compound	symmetry	case	method	result
Mn2FeNi	Pmm2	at 2 GPa	AM05	density of states N(E) averaged over approximately E_F ± 0.2 eV 1.156 states/eV per atom; mean magnitude of the group velocity on the Fermi surface 2.190 10⁵ m/s
orthorhombic HgBe₂ZnS₂Se₂	Cmm2	-	MACE-MPA-0 (machine-learned potential)	S-wave velocity of the polycrystalline material 2.474 km/s; θ_D from elastic constants 301.6 K
orthorhombic YSc₆InN₈	Cmmm	-	PET-MAD-S 1.6 (machine-learned potential)	volume per atom 12 A^3/atom
triclinic TiAgF₆	P-1	biaxial ε_∥ = +1%, (001) plane	r²SCAN	net spin moment 0.1 μ_B/atom
rhombohedral SrIrCuZn	R3m	-	optB88-vdW	density of states N(E) averaged over approximately E_F ± 0.2 eV 0.438 states/eV per atom; mean magnitude of the group velocity on the Fermi surface 4.673 10⁵ m/s
tetragonal Cd₂HgSTe₂	I-4m2	-	GGA-PBEsol	Hill shear modulus 14.56 GPa; Hill Young's modulus E_H 39.59 GPa; c11 72.22 GPa; c12 29.98 GPa; c13 40.74 GPa; c33 55.33 GPa
orthorhombic AuCd	Pnma	cell parameters taken from AuGa	LDA	density of states N(E) averaged over approximately E_F ± 0.2 eV 0.286 states/eV per atom
monoclinic Li₅H₄F	C2/m	-	RPA@r2SCAN	formation enthalpy -1.0 eV per atom
orthorhombic Ba₃MgO₄	Pmmm	-	HSE06	crystal density 5.653 g/cm3; nearest-neighbor distance averaged over all atoms 2.513 angstrom; unit-cell edge length a 3.640 angstrom; lattice parameter b 5.326 angstrom; unit-cell parameter c 7.580 angstrom; ⟨d⟩ from the Ba site to its 6 NNs 2.702 angstrom
Mo4GeSn3	P-6m2	-	GGA-PBEsol	volume per atom 18 A^3/atom
tetragonal Zr₂Ir₂BiSb	P-4m2	-	HSE06	formation enthalpy -1.1 eV per atom
tetragonal TaRu₃Ge₂	P4/mmm	uniaxially strained by -1.6% along [001]	GGA-PBEsol	density of states N(E) averaged over approximately E_F ± 0.2 eV 0.538 states/eV per atom; applied uniaxial stress (σ > 0 for tension) -3.397 GPa
orthorhombic TiNb₃Pd₈	Immm	-	r²SCAN	calculated energy band gap 0.0 eV
orthorhombic AsInO₃	Pna2₁	-	HSE06	calculated energy band gap 3.5 eV
tetragonal gadolinium vanadate	P4/nbm	-	PBEsol+U	calculated energy band gap 2.5 eV
orthorhombic niobium carbide	Cmcm	cell parameters taken from NbB	HSE06	density of states N(E) averaged over approximately E_F ± 0.2 eV 0.433 states/eV per atom; mean magnitude of the group velocity on the Fermi surface 6.841 10⁵ m/s